Simulation summary

Crystal & Symmetry & Case & Method & Remark & Vertical distance between the top and bottom atoms [Å] & Average interlayer spacing [Å] \\
\hline
BSe & P-3m1 & sheet, 2 layers & HSE06+D3 & doubtful: the cell may not be fully relaxed & 10.61 & 7.097 \\